At the ωB97X-D3(BJ) level, the reactant complex of the gas-phase ligand exchange NbI5 + Al(C2H5)3 → Nb(C2H5)I4 + Al(C2H5)2I (singlet) shows a Nb-I distance (bond that the reaction breaks) of 2.76 Å, a Nb-I Mayer bond order (bond that the reaction breaks) of 0.95, a Al-C distance (bond that the reaction breaks) of 1.99 Å, a Al-C Mayer bond order (bond that the reaction breaks) of 0.90, a Nb-C distance (bond that the reaction forms) of 2.95 Å and a Nb-C Mayer bond order (bond that the reaction forms) of 0.25.